Task: estimate the CAM-B3LYP result for Ge2Si (P3m1).
Answer: computed smallest direct gap 3.854 eV

Q: What does r²SCAN give for Hg2InAlI4 (P1) (+0.75% equibiaxial strain in (001))?
A: The energy relative to the unstrained cell is 0.287 meV/atom and the mean in-plane stress, positive in tension is 0.176 GPa.

Task: estimate the PET-OMAD-S (machine-learned potential) result for AgAuI2 (P63/mmc).
Answer: bulk modulus 26 GPa

Q: What does rVV10 give for NBrCl (P-1) (+0.8% equibiaxial strain in (100)) (remark: without LO-TO splitting)?
A: The highest zone-center phonon frequency is 2303 cm⁻¹.

Q: What does r2SCAN+D4 give for Ba5SeS3Te (Cm) (remark: doubtful: it includes the strain energy of another functional's geometry)?
A: The formation energy is -2.36 eV per atom.

Q: What does HSE06+D3(BJ) give for AgZnCl3 (Cmc21)?
A: The formation energy is -1.03 eV per atom.

Task: estimate the PBEsol result for Ba2SnPbO6 (C2/m) (under uniaxial strain of -1% in the [100] direction).
Answer: energy relative to the unstrained cell 0.828 meV/atom and uniaxial stress, positive in tension -1.794 GPa

Q: What does r²SCAN give for K2Li2TiSe4 (C222) (+1.5% shear deformation between [100] and [001])?
A: The mean distance to the nearest neighbour is 2.668 Å, the shortest distance from K to its first shell of neighbours is 3.491 Å and the longest distance from K to its first shell of neighbours is 3.981 Å.

Task: estimate the r²SCAN result for ordered In0.625Al0.375P (Cm) (remark: without LO-TO splitting).
Answer: highest zone-center phonon frequency 434 cm⁻¹

Q: What does MACE-MPA-0 (machine-learned potential) give for FeNi5 (P-62m)?
A: The bulk modulus is 199 GPa.

Q: What does HSE06 give for WMo8 (I4/mmm) (+3.6% equibiaxial strain in (100))?
A: The computed band gap is 0.00 eV.

Q: What does HSE06 give for ordered Mg0.5Zn0.5S (P-4m2) (remark: doubtful: it includes the strain energy of another functional's geometry)?
A: The formation energy is -1.23 eV per atom.